First-principles data

At the r2SCAN meta-GGA level, a (010) slab of orthorhombic Nb3CN2 (space group Amm2, #38) (18.3 Å thick) shows an average distance from each atom to its closest neighbor of 2.069 Å, a geometric slab thickness excluding atomic radii of 17.41 Å and a separation of the closest pair of atoms of 1.975 Å. According to DFT (PBE), a (10-10) slab of NiAs-type chromium antimonide (3.5 Å thick) has an average distance from each atom to its closest neighbor of 2.678 Å, a geometric slab thickness excluding atomic radii of 1.992 Å and a separation of the closest pair of atoms of 2.678 Å. At the DFT (PBE) level, a (0001) slab of hcp lead (14.6 Å thick) shows an average distance from each atom to its closest neighbor of 3.464 Å, a geometric slab thickness excluding atomic radii of 11.56 Å and a separation of the closest pair of atoms of 3.445 Å. At the DFT (PBEsol) level, a (010) slab of orthorhombic CoCuSi2 (space group Pmc2_1, #26) (11.3 Å thick) shows an average distance from each atom to its closest neighbor of 2.283 Å, a geometric slab thickness excluding atomic radii of 10.01 Å and a separation of the closest pair of atoms of 2.232 Å. At the DFT (PBE) level, a (10-10) slab of trigonal Zn3Si2GeN6 (space group P31m, #157) (4.7 Å thick) shows an average distance from each atom to its closest neighbor of 1.778 Å, a geometric slab thickness excluding atomic radii of 3.437 Å and a separation of the closest pair of atoms of 1.641 Å. According to DFT (PBE), the (100) surface of CrMnB8 (space group C2/m) (5.4 Å film) has an average distance from each atom to its closest neighbor of 1.759 Å, a geometric slab thickness excluding atomic radii of 4.481 Å and a separation of the closest pair of atoms of 1.614 Å. At the DFT (PBEsol) level, a (11-20) slab of rhombohedral In4AlP5 (space group R3m, #160) (6.1 Å thick) shows an average distance from each atom to its closest neighbor of 2.471 Å, a geometric slab thickness excluding atomic radii of 4.648 Å and a separation of the closest pair of atoms of 2.321 Å. According to DFT (PBE), a (0001) slab of ω-zirconium (space group P6/mmm, #191) (8.4 Å thick) has an average distance from each atom to its closest neighbor of 2.986 Å, a geometric slab thickness excluding atomic radii of 5.923 Å and a separation of the closest pair of atoms of 2.912 Å. According to DFT (PBE), a (001) film of WSi2 (about 12 Å thick, with As for the outermost Si) has an average distance from each atom to its closest neighbor of 2.634 Å, a geometric thickness (center to center of the outermost atoms) of 10.90 Å and a nearest-neighbour separation between a substitutional atom and the host film of 2.755 Å. According to DFT (PBEsol), a (110) slab of tetragonal Ti2MnCo (space group P4/mmm, #123) (6.2 Å thick) (remark: doubtful) has an average distance from each atom to its closest neighbor of 2.477 Å, a geometric slab thickness excluding atomic radii of 4.144 Å and a separation of the closest pair of atoms of 2.416 Å. According to DFT-LDA, the (010) surface of Ge5STe4 (space group Cm) (8.1 Å film) has an average distance from each atom to its closest neighbor of 2.654 Å, a geometric slab thickness excluding atomic radii of 6.461 Å and a separation of the closest pair of atoms of 2.408 Å. At the DFT (PBEsol) level, a (111) slab of cubic copper (Cu) (space group Fm-3m, #225) (10.3 Å thick) shows an average distance from each atom to its closest neighbor of 2.513 Å, a geometric slab thickness excluding atomic radii of 8.200 Å and a separation of the closest pair of atoms of 2.512 Å.